First-principles data

Task: estimate the r²SCAN+D3(BJ) result for vacancy-ordered double perovskite cesium zirconium bromide (space group Fm-3m).
Answer: lowest optical phonon at the zone centre (negative if imaginary) 34.28 cm⁻¹, mean electronic relative permittivity 3.348, long-wavelength refractive index (mean over directions) 1.830 and birefringence (extraordinary less ordinary index) 0.000

Task: estimate the DFT-LDA result for CaCuO₂ (space group P4/mmm) (-1.5% uniaxial strain along [110]).
Answer: lowest optical phonon at the zone centre (negative if imaginary) 147.7 cm⁻¹